Calculated properties

1. GaAs(110), with one OH on each top Ga and one H on each top As, etch step *Ga + *OH + HBr(g) → *Ga-Br + H2O(g) (HBr turning OH into H2O), 1.35 nm² cell: r²SCAN+rVV10 (remark: the surface is metastable, as it has a lower form) length of the Ga–Br bond formed in the reaction, in the product geometry 2.35 Å